Q: What does r²SCAN give for an O atom (bonded to 3 Ga; 2.99 Å from the defect) at an O vacancy (charge 0; the missing O was bonded to 1 In and 2 Ga; nearest metals Ga at 1.3 Å, Ga at 1.4 Å, In at 2.6 Å, Ga at 3.3 Å and In at 3.7 Å) in amorphous In-Ga-O with In:Ga = 1:5 (remark: such values missed their lab check; a learned potential made the glass)?
A: The nuclear quadrupole coupling constant C_Q of ¹⁷O is 4.86 MHz and the electric-field-gradient (EFG) asymmetry η is 0.39.

Q: What does LAK on r2SCAN geometries give for an O atom (bonded to 4 In; 3.24 Å from the defect) at an O vacancy holding one H (charge -1; as H on metal; the missing O was bonded to 3 In; nearest metals In at 1.9 Å, In at 2.0 Å, In at 2.4 Å, In at 3.0 Å and Ga at 3.5 Å) in amorphous indium gallium zinc oxide with an atomic ratio of In:Ga:Zn = 3:2:1 (remark: such values missed their lab check; a learned potential made the glass; metals trap two of the electrons, and in HSE06 such forms are almost never as stable as charge +1)?
A: The nuclear quadrupole coupling constant C_Q of ¹⁷O is 1.53 MHz.